First-principles data

## NbWNi6 (space group P4/mmm)
r²SCAN results
volume: 12 Å³ per atom

## NaLa2TaO6 (space group P21/c)
r²SCAN results
enthalpy of formation: -3.4 eV per atom

## Ga5P3Te3 (space group Cm)
r²SCAN results
volume: 25 Å³ per atom

## CrTi2O6 (space group C2/m)
r2SCAN+U results
compression modulus: 223 GPa

## Zr8Sn (space group I4/mmm)
Ziman's formula (on r2SCAN's electron-phonon coupling, with PBEsol's spin-orbit correction) results
temperature coefficient of the phonon-limited resistivity at 300 K (r2SCAN, with any spin-orbit correction): 0.352 % per K

## Cs2Hf2O5 (space group C2/m), (001) facet
r²SCAN results
surface formation energy: 0.3 J/m^2

## IrN2 (space group P21/c)
HSE06 results
lattice thermal conductivity along the most conductive direction at 300 K from the Boltzmann transport equation with HSE06: 199.49 W/(m K)
HSE06 isotope effect P = κ_pure/κ_nat − 1 on the lattice thermal conductivity at 300 K: 6.2 %

## Ti2Ta3B6 (space group Cmmm)
r²SCAN results
theoretical band gap: 0.0 eV